{"formula": "Pd8In", "sg": "I4/mmm", "xc": "HSE", "calculated band-gap energy [eV]": 0.00}
{"formula": "As2S2Se", "sg": "R3m", "case": "biaxial ε∥ = +1%, (0001) plane", "xc": "HLE17", "me* [m_e]": 0.22}
{"formula": "NbLi3S2Se2", "sg": "Cmm2", "case": "biaxial ε∥ = +1.6%, (100) plane", "xc": "r2SCANh", "calculated Eg^dir [eV]": 3.719}
{"formula": "CuAu-I-type MnPt", "case": "biaxial ε∥ = +1%, (100) plane", "xc": "HSE03", "largest on-site spin moment [μ_B]": 4.273, "experiment": "unstrained MnPt (P4/mmm): ordered moment = 4.3 μB (for Mn, atomically ordered)"}
{"formula": "WNbZr10", "sg": "P-1", "xc": "HSE", "remark": "doubtful: it includes the strain energy of another functional's geometry", "E_form [eV atom⁻¹]": 0.12}
{"formula": "USbBi", "sg": "P4/nmm", "case": "biaxial ε∥ = +3.6%, (001) plane", "xc": "LDA+SOC", "magnetic moment [μ_B/atom]": 0.00}
{"formula": "Sn2H6Cl5SeTa", "sg": "Cmc21", "xc": "r2SCAN+D3(BJ)+SOC", "remark": "doubtful: it includes the strain energy of another functional's geometry", "E_form [eV atom⁻¹]": -0.57}
{"formula": "Nb2Au2SeS5", "sg": "Cm", "xc": "r²SCAN", "electronic density of states near the Fermi level (within about 0.2 eV) [states/eV per atom]": 0.036}